compound; space group; functional; atomic volume [Å³/atom]
InBAl₂N₄; P3m1; LDA; 10.3